Simulation summary

| Formula | Space group | experiment | Theory | Bulk modulus [GPa] |
|---|---|---|---|---|
| layered lithium nickel dioxide | R3̄m, no. 166 | - | DFT-PBEsol | 137 |
| HInO₂ | Pmn2₁, no. 31 | - | PET-OMAD-S (machine-learned potential) | 130 |
| Ga₃P₂As | P3m1, no. 156 | - | PBEsol+D3 | 84 |
| wurtzite copper monochloride | - | CuCl (sphalerite, F-43m): bulk modulus = 39.3 GPa | DFT-PBEsol | 62 |